First-principles data

Task: estimate the r2SCAN result for rhombohedral Al2O3 (aluminum(III) oxide) (R-3c) (corundum phase, [2-1-10] compression, transverse and shear stresses relaxed).
Answer: separation of the aluminum–oxygen neighbours most extended by the load at 10% applied compressive strain 2.094 Å, separation of the aluminum–oxygen neighbours most extended by the load at 12% applied compressive strain 2.180 Å, separation of the aluminum–oxygen neighbours most extended by the load at 13% applied compressive strain 2.254 Å and separation of the aluminum–oxygen neighbours most extended by the load at 14% applied compressive strain 2.470 Å